r2SCAN predicts that Cd4SSeTe2 (Pm) has a hole mass (harmonic mean over directions) of 0.239 m_e.
PBEsol predicts that cubic barium metatitanate (under uniaxial strain of +1% in the [110] direction) (remark: doubtful) has a hole mass (harmonic mean over directions) of 1.133 m_e.
PBEsol gives rock-salt CaO (Fm-3m) a hole mass (harmonic mean over directions) of 0.835 m_e.
PBE+D3(BJ) predicts that ordered GaTe0.5Se0.5 (P-6m2) (-3% [1-100] uniaxial strain, lateral dimensions fixed) has a hole mass (harmonic mean over directions) of 0.127 m_e, an energy relative to the unstrained cell of 6.413 meV/atom and a uniaxial stress, positive in tension of -2.586 GPa.
r2SCAN predicts that ordered Zr0.5Ti0.5O2 (Pmmm) (under uniaxial strain of +2% in the [001] direction) has a hole mass (harmonic mean over directions) of 2.494 m_e, an energy relative to the unstrained cell of 5.192 meV/atom and a uniaxial stress, positive in tension of 7.322 GPa.
PBE+U predicts that NaCuO (P4/mmm) (remark: doubtful) has a hole mass (harmonic mean over directions) of 0.897 m_e.
PBEsol gives Ba3O2Se (I4/mmm) (remark: doubtful) a hole mass (harmonic mean over directions) of 0.833 m_e.
PBE+D3(BJ) predicts that In3GaSe3S (P3m1) (biaxially strained by -1.5% in the (0001) plane) has a hole mass (harmonic mean over directions) of 0.232 m_e, an energy relative to the unstrained cell of 3.442 meV/atom and a mean in-plane stress, positive in tension of -1.344 GPa.
PBEsol gives rock-salt silver monochloride (4 GPa) a hole mass (harmonic mean over directions) of 0.580 m_e.
PBEsol predicts that ordered Ge1.5Si1.5N4 (C2) (biaxially strained by +1.5% in the (100) plane) (remark: doubtful) has a hole mass (harmonic mean over directions) of 1.327 m_e.
vdW-DF-C09 gives WMo3S7Se (P3m1) (+1% biaxial strain in the (0001) plane) a hole mass (harmonic mean over directions) of 0.798 m_e.
PBEsol predicts that Li2GaAlO4 (Pc) (remark: doubtful) has a hole mass (harmonic mean over directions) of 1.281 m_e.